Computed values

With r2SCAN meta-GGA, we obtain for the point defect S_{P} in BaSrPd2P2 (P-3m1) (1 in every 8 substituted) a substitution energy of -1.07 eV.

Calculations on a (001)-oriented Y4CoPd surface (C2/c) (7.6 Å slab) with DFT (PBEsol) yield an electron work function of 3.00 eV.

Calculations on Ga4Al2PBi2Sb3 (P1) with r2SCAN meta-GGA yield a volume of 28.3 Å³/atom.

With HSE06 hybrid DFT, we obtain for a (001)-oriented ScAu2Si surface (Cmcm) (10.4 Å slab) an electron work function of 4.81 eV.

Calculations on the point defect Sb_{Se} (site 3 of 4) in Nb2WReSe8 (Pmm2) (1 in every 16 substituted) with rVV10 yield a cell length a of 3.441 Å, a lattice parameter b of 13.02 Å, a lattice parameter c of 5.924 Å, an average of the 3 shortest interatomic distances from the doping site of 2.813 Å and a lattice volume change on a per-atom basis of 1.150 %.

Calculations on a (010)-oriented MgBi2O4 surface (C2/m) (8.4 Å slab) with r2SCAN meta-GGA yield a γ_surf of 0.89 J/m².

Calculations on the point defect P_{S} in 2H-tantalum disulfide (P63/mmc) (1 in every 16 substituted) with DFT-LDA (remark: doubtful: the cells may differ in a second way, such as a distortion that only some of them made, so their differences needn't come from the stated change) yield an electronic density of states near the Fermi level (within about 0.4 eV) of 0.632 states/eV per atom.

With HSE06 hybrid DFT, we obtain for the point defect As_{S} (site 2 of 2) in Sc3InS6 (R3) (1 in every 24 substituted) a substitution energy of 2.63 eV.